Calculated properties

Crystal; Symmetry; System; Functional; Remark; Result
tetragonal CaCo2SiP; I4mm, tetragonal; ruthenium-on-cobalt substitution, substituted fraction x = 1/10; SevenNet-0 (machine-learned potential); -; substitution energy -0.06 eV
tetragonal ordered HfSi0.5Ge0.5O4; I-4m2, tetragonal; -; hybrid DFT (HSE06); -; electron effective mass m* 0.56 m_0
Ca4Sb2N; -; (100) film, about 10 Å thick (on the ordered crystal's own axes), with Sr for the outermost Ca; DFT (PBEsol); -; work function Φ 3.83 eV
monoclinic Ta2RuSi2; C2/m, monoclinic; arsenic-on-silicon substitution, substituted fraction x = 1/12; r²SCAN+SOC; doubtful: it includes the strain energy of another functional's geometry; substitution energy 1.16 eV
trigonal ordered Mg2Sn0.5Si0.5O4; P3m1, trigonal; neutral oxygen vacancy (site 4 of 4), 42 atoms/cell; r²SCAN+D3(BJ)-ATM; -; "calculated widest DOS gap near the Fermi level EF 2.736 eV; calculated energy of the lowest unoccupied state relative to the highest occupied state 2.736 eV"
Au3Ag5; I-4m2; -; DFT (PBEsol); -; "electronic density of states near the Fermi level (within about 0.2 eV) 0.236 states/eV per atom; GH 35.71 GPa; E_VRH 98.67 GPa; elastic stiffness coefficient c11 164.6 GPa; elastic stiffness coefficient c12 126.7 GPa; elastic stiffness coefficient c13 125.4 GPa"
monoclinic Y3Sc2AlN6; C2/m, monoclinic; neutral nitrogen vacancy (site 1 of 2), 36-atom supercell, elemental reference states; r²SCAN+D3(BJ)-ATM; -; E_f 3.77 eV
cubic LiCu2Si (110) surface; Fm-3m, cubic; 6.0-Å-thick slab; HSE12s; -; calculated E_gap 0.00 eV
Hf2CoCuGe2; P3m1; (11-20) surface, 6.1 Å film; DFT (PBEsol); -; work function Φ 4.37 eV
tetragonal ordered Ge0.6Si0.4; I41/amd, tetragonal; -; DFT (r2SCAN); -; "lattice constant a 3.944 angstrom; lattice constant c 27.81 angstrom"
Y2ZnAl; Fm-3m; (110) surface, 10.0 Å film; SevenNet-0 (machine-learned potential); -; specific surface energy 0.87 J/m^2
trigonal LaPtAlO6; P312, trigonal; neutral interstitial aluminum, 27 atoms/cell; BEEF-vdW; -; electronic density of states near the Fermi level (within about 0.4 eV) 0.492 states/eV per atom
orthorhombic TlO4Br; Pnma, orthorhombic; cadmium-on-thallium substitution, substituted fraction x = 1/4; TM; doubtful; substitution energy 0.90 eV
monoclinic Sr4RhAg2; C2/m, monoclinic; -; r²SCAN+rVV10; doubtful: it includes the strain energy of another functional's geometry; formation energy -0.18 eV/atom
cristobalite-like germanium diselenide; I-42d, tetragonal; magnesium-on-germanium substitution, dopant: Mg, 10%; DFT (r2SCAN); doubtful: the cell's symmetry or starting geometry may have kept it from a lower structure; "cell spin magnetic moment 2 μ_B; largest on-site spin moment 0.190 μ_B"
cubic perovskite strontium stannate; -; -; DFT (PBEsol); -; "GH 94.44 GPa; E_VRH 236.2 GPa; elastic stiffness coefficient c11 310.0 GPa; elastic stiffness coefficient c12 81.63 GPa; elastic stiffness coefficient c44 83.16 GPa; νH 0.251"